Simulation summary

* ordered SrZr0.5Ti0.5O3 in No. 87: MACE-MPA-0 (machine-learned potential) (remark: without LO-TO splitting) highest-frequency Γ mode without LO–TO splitting 781 cm^-1
* Tl in P63/mmc, -1% biaxial strain in the (0001) plane: PBE (remark: doubtful: the k-mesh, or the interpolation on it, may be too coarse; without LO-TO splitting) highest-frequency Γ mode without LO–TO splitting 80 cm^-1
* Ga5P3As2 in R3m, on the lattice of Al5P3As2: PBE (remark: without LO-TO splitting) highest-frequency Γ mode without LO–TO splitting 364 cm^-1
* ordered Mg0.5Cd0.5Te in No. 156, under an applied pressure of 2 GPa: PBEsol (remark: without LO-TO splitting) highest-frequency Γ mode without LO–TO splitting 262 cm^-1